Computed values

When a neutral Sr vacancy (site 1 of 2) in Sr6SeTe5 (C2/m) (36-atom cell) is calculated with r²SCAN (remark: doubtful: the moment doesn't fit the electron count, so bands are partly filled on this k-mesh), the net spin moment of the cell is 1.25 μB and the largest spin moment on one atom is 0.187 μB.
When an yttrium dopant on a barium site (YBa) (site 1 of 2) in Ba2ZnO3 (C2/c) (1 in 8) is calculated with vdW-DF2 (remark: doubtful: the moment doesn't fit the electron count, so bands are partly filled on this k-mesh), the net spin moment of the cell is 0.875 μB and the largest spin moment on one atom is 0.141 μB.
We ran rVV10 on a neutral W-on-Se antisite (site 4 of 7) in W3MoSSe7 (Pm) (24-atom cell) (remark: doubtful: the moment doesn't fit the electron count, so bands are partly filled on this k-mesh) and found that its net spin moment of the cell is 0.626 μB and its largest spin moment on one atom is 0.219 μB.
We ran HSE on W substituting for Ni (site 1 of 2) in BaNi4O8 (R-3m) (25% W) and found that its net spin moment of the cell is 4 μB and its largest spin moment on one atom is 1.278 μB.
When a fluorine dopant on an oxygen site (FO) (site 1 of 4) in LaLuNb2O8 (P2) (1 in 16) is calculated with GGA-PBEsol (remark: doubtful: the cell isn't fully relaxed), the net spin moment of the cell is 0.163 μB and the largest spin moment on one atom is 0.021 μB.
We ran LDA on a cobalt dopant on a copper site (CoCu) (site 1 of 2) in La3Cu2BiO8 (P4mm) (1 in 4) (remark: doubtful) and found that its net spin moment of the cell is 0.000 μB.
When a neutral hydrogen vacancy defect (VH) (site 1 of 2) in GeSH2 (Cm) (36-atom cell) is calculated with r²SCAN, the net spin moment of the cell is 1 μB and the largest spin moment on one atom is 0.244 μB.
We ran PBEsol+SOC on a sodium dopant on a silicon site (NaSi) in quartz (SiO2) (P3221) (1 in 9) and found that its net spin moment of the cell is 1 μB, its largest spin moment on one atom is 0.383 μB and its largest orbital moment on one atom, in size is 0.002 μB.
We ran r²SCAN on an arsenic dopant on a nitrogen site (AsN) in NiCN2 (Cmcm) (1 in 16) and found that its net spin moment of the cell is 0.000 μB and its largest spin moment on one atom is 1.549 μB.
When a neutral gallium vacancy defect (VGa) (next to 4 As) in In3Ga4P4As3 (R3m) (42-atom cell) is calculated with HSE (remark: doubtful), the net spin moment of the cell is 0.500 μB and the largest spin moment on one atom is 0.067 μB.
We ran vdW-DF-cx on a neutral antimony vacancy defect (VSb) (9-fold site) in K2NaInSb2 (Cmce) (24-atom cell) (remark: doubtful: the moment doesn't fit the electron count, so bands are partly filled on this k-mesh) and found that its net spin moment of the cell is 0.652 μB and its largest spin moment on one atom is 0.086 μB.
We ran AM05 on V substituting for Ge in thortveitite-type Sc2Ge2O7 (C2/m) (25% V) and found that its net spin moment of the cell is 1 μB and its largest spin moment on one atom is 0.886 μB.
We ran GGA-PBEsol on a tantalum dopant on a germanium site (TaGe) in Gd2GeO5 (P21/c) (1 in 4) (remark: doubtful) and found that its net spin moment of the cell is 55.11 μB and its largest spin moment on one atom is 6.814 μB.
When a cadmium dopant on an indium site (CdIn) in RaIn2P2 (P63/mmc) (1 in 12) is calculated with GGA-PBEsol (remark: doubtful: the moment doesn't fit the electron count, so bands are partly filled on this k-mesh), the net spin moment of the cell is 0.556 μB and the largest spin moment on one atom is 0.033 μB.
When a lithium dopant on a scandium site (LiSc) in ScAlO3 perovskite (Pnma) (1 in 8) is calculated with GGA-PBEsol (remark: doubtful: the moment doesn't fit the electron count, so bands are partly filled on this k-mesh), the net spin moment of the cell is 1.568 μB and the largest spin moment on one atom is 0.329 μB.
When a neutral nickel-on-molybdenum antisite defect (NiMo) in double perovskite Ba2MoNiO6 (40-atom cell) is calculated with r²SCAN (remark: not the ground state; doubtful: the moment doesn't fit the electron count, so bands are partly filled on this k-mesh), the net spin moment of the cell is 9.376 μB and the largest spin moment on one atom is 1.720 μB.